Calculations on a free-standing rutile (P42/mnm) TiO2(110) slab with 6 cation layers (2×1 cell, bare, doped with 1 Zn for Ti and 1 O vacancy per 38 Å² cell, dopants in the outermost cation layer) with one-shot HSE06 on r²SCAN+rVV10 orbitals and geometries (remark: not checked against measurements; the k-mesh can miss a band edge) yield an ionisation energy I for the face near the dopant sites of 7.73 eV and an IP (far surface) of 8.11 eV.
With RPBE//rev-vdW-DF2, we obtain for the elementary step CHC* → CH* + C* over Ir(111) in the presence of 5.8 preadsorbed N* per nm² (1.03 nm² cell) (remark: the layer rearranges into a higher form than its reference, and a lower one may exist) an activation barrier relative to the adsorbed reactant of 1.37 eV.